Computed values

formula; space group; theory; distance to the convex hull [meV/atom]; atomization energy per atom [eV/atom]; ρ [g cm⁻³]
K2CdP2O7; C2/c; DFT (r2SCAN); 0.0; 4.79; 3.64